Computed values

At the HSE06 level, the Cs2SrZn2Se4 (110) surface in C2/m (12.2 Å thin film) shows a surface energy of 0.30 J/m2.
According to PBEsol, a palladium atom occupying a cobalt lattice site (Pd(Co)) (next to 6 Co, 1 Ga and 6 Ge) in Co4GaGe3 in R3 (substituted fraction x = 1/16) has a density of states within about 0.4 eV of the Fermi level of 0.695 states/eV per atom, a spin polarisation near the Fermi level of -18.58 %, a net spin moment of the cell of 2.824 μB and a largest spin moment on one atom of 0.228 μB.
According to HSE06, the Ga5NPAs3 (010) surface in Cm (3.8 Å thin film) has a theoretical smallest direct gap of 2.825 eV.
At the r2SCAN+D3(BJ) level, a two-dimensional (2D) nanosheet of VOBr2 (vanadyl dibromide) in Immm (3-layer-thick film) shows a cleavage energy of 0.28 J/m2.
According to r2SCAN, a copper atom occupying a magnesium lattice site (Cu(Mg)) in MgHg3S4 in P-43m (substituted fraction x = 1/4) has a lattice constant a of 5.824 Å, a mean distance from the doped site to its 4 nearest neighbours of 2.287 Å and a change in volume per atom of -1.738 %.
According to HSE06, the Ti5MoZn4 (110) surface in P4/mmm (8.9 Å thin film) has a theoretical band gap of 0.00 eV.
At the PBEsol+DMFT level, Ta substituting for Mo in VMoO5 in P4/n (1 in 4) shows a largest lasting moment of a d shell in the paramagnet of 0.510 μB and a largest instantaneous moment of a d shell of 1.549 μB.
At the PET-OMat-S (machine-learned potential) level, the HfNb2N (101) surface in P4/nmm (9.3 Å thin film) shows a surface energy of 2.11 J/m2.
According to PBEsol, a neutral missing fluorine atom (V(F)) (site 1 of 2) in CsRb2BiF6 in R3 (40-atom cell, chemical potentials of the pure elements) has a formation energy of 5.10 eV.
According to HISS, a two-dimensional (2D) nanosheet of In2ZrI6 in R-3 (3-layer-thick film) has an electron affinity of 3.95 eV.
At the HSE06+D3(BJ) level, the neutral selenium self-interstitial (Se(i)) in Pt2SSe2Te in Pm (24-atom cell, chemical potentials of the pure elements) (remark: doubtful: it includes the strain energy of another functional's geometry) shows a formation energy of 1.67 eV.
At the PBEsol level, the Sc3Ru2Ir (110) surface in P4/mmm (4.5 Å thin film) shows a work function of 3.19 eV.
At the TASK level, a sheet of In2Po5 in C2/m (1 layer) shows an ionization potential of 4.73 eV.
At the mBEEF level, TaSiGe in P3_112 shows a volume of 14.8 Å³/atom.
At the LDA level, a bismuth atom occupying a tellurium lattice site (Bi(Te)) (site 2 of 2) in Zn4S3Te in R3m (substituted fraction x = 1/6) (remark: doubtful: it includes the strain energy of another functional's geometry) shows a substitution energy of 1.54 eV.
According to r2SCAN, the Cr4Ga (110) surface in I4/m (9.0 Å thin film) has a surface energy of 3.58 J/m2.
According to rVV10, a sheet of InAt3 in C2/m (1 layer) has an electron effective mass of 0.79 m_e.
According to r2SCAN, RuCuAl2 in Fm-3m has a density of states within about 0.2 eV of the Fermi level of 0.381 states/eV per atom and a mean Fermi velocity of 7.195 10⁵ m/s.
At the r2SCAN level, Sc4Ga2AlBN8 in P1 shows a mean distance from B to its 6 nearest neighbours of 1.997 Å.
According to BEEF-vdW, an iron atom occupying a copper lattice site (Fe(Cu)) in wurtzite-stannite copper zinc silicon sulfide (substituted fraction x = 1/8) has a net spin moment of the cell of 2.999 μB and a largest spin moment on one atom of 2.594 μB.
At the PBEsol level, Nb2CrMn in Fm-3m shows a volume of 14.1 Å³/atom.
According to PBEsol, MgCe in Pm-3m has a density of states within about 0.2 eV of the Fermi level of 5.450 states/eV per atom and a mean Fermi velocity of 0.606 10⁵ m/s.
According to HSE06, MnCo2Se6 in C2/m (remark: doubtful: it includes the strain energy of another functional's geometry) has a formation energy of -0.32 eV/atom.
According to PBEsol, the AuAlS2 (10-10) surface in R-3m (10.2 Å thin film) has an electron affinity of 5.67 eV.
According to r2SCAN+rVV10, a neutral missing manganese atom (V(Mn)) in Mn2AlSi in P4/mmm (32 atoms/cell) (remark: doubtful: the cells may be in different spin or electronic states, so their differences needn't come from the stated change) has a net spin moment of the cell of 23.51 μB and a largest spin moment on one atom of 2.881 μB.
At the r2SCAN level, P substituting for Si in SiSb4Te7 in P-3m1 (1 in 4) (remark: doubtful: it includes the strain energy of another functional's geometry) shows a substitution energy of 0.69 eV.
At the PET-OMat-S (machine-learned potential) level, Zr12Al5InN6 in P-62m shows a shear modulus (Hill average) of 79.05 GPa, a Young's modulus (Hill average) of 196.8 GPa, a highest zone-centre vibration of the computed cell of 510.7 cm⁻¹, an energy of mixing from Zr2InN and Zr2AlN in the P63/mmc structure of 4.594 meV/atom, a Poisson's ratio (Hill average) of 0.244 and a longitudinal speed of sound in a polycrystal of 6.297 km/s.
At the LDA level, CdZnO2 in P3m1 shows a formation energy of -1.32 eV/atom.
According to r2SCAN+SOC, a lead atom occupying a hafnium lattice site (Pb(Hf)) (site 1 of 3) in Hf5Zr2N7 in I4/mmm (10% Pb-doped) has a density of states within about 0.4 eV of the Fermi level of 0.299 states/eV per atom.
According to r2SCAN, an arsenic atom occupying an aluminum lattice site (As(Al)) in gamma titanium aluminide (substituted fraction x = 1/16) has a lattice constant a of 2.810 Å, a lattice constant c of 4.051 Å, a mean distance from the doped site to its 12 nearest neighbours of 2.822 Å and a change in volume per atom of -0.421 %.
At the r2SCAN+D3(BJ) level, a phosphorus atom occupying a tellurium lattice site (P(Te)) (site 1 of 2) in Al2Te2BrI in Cm (substituted fraction x = 1/12) shows a lattice constant a of 15.39 Å, a lattice constant b of 4.080 Å, a lattice constant c of 7.316 Å, a mean distance from the doped site to its 3 nearest neighbours of 2.340 Å and a change in volume per atom of -2.357 %.
At the HSE06 level, the MgCdZn3Te5 (010) surface in Imm2 (8.8 Å thin film) shows a theoretical band gap of 2.63 eV.